Calculated properties

interstitial boron at the coincidence interface joining Si-terminated CoSi₂(111) and N-terminated WC-type TaN(0001), 1 solute per 0.86 nm², 7:12 surface unit cell match, twist angle 10.9°, TaN strain -2.2% and -2.2% | RPBE (remark: the same calculation in r2SCAN missed its lab check; an idealized interface, with no sites tried inside the TaN; a lower structure may exist; the clean interface may be only metastable; the conductor would break within itself first; the fracture surfaces are metastable) | Rice-Wang strengthening energy per solute atom (positive = strengthening, negative = embrittling), solute remaining on the CoSi₂ surface 1.31 eV